Simulation summary

| compound | symmetry | case | functional | result |
|---|---|---|---|---|
| ordered Rb₀.₇₅K₀.₂₅I | Cmmm | biaxial ε_∥ = -3%, (001) plane | r2SCAN | lowest zone-center optical phonon frequency (negative if imaginary) 19.74 cm⁻¹; one-third of the trace of the high-frequency dielectric tensor 2.716; static refractive index n(0) averaged over directions 1.648 |
| Si₂CGe | Fmm2 | -2.4% uniaxial deformation along [001] | PBEsol | lowest zone-center optical phonon frequency (negative if imaginary) 143.6 cm⁻¹ |
| BaMgH₂O₂At₂ | Cm | - | r2SCAN | lowest zone-center optical phonon frequency (negative if imaginary) 32.19 cm⁻¹ |
| NbW₂MoB₄ | Amm2 | - | PBEsol | lowest zone-center optical phonon frequency (negative if imaginary) 154.0 cm⁻¹; λ_ep 0.417; electronic mean free path at T = 300 K 8.095 nm |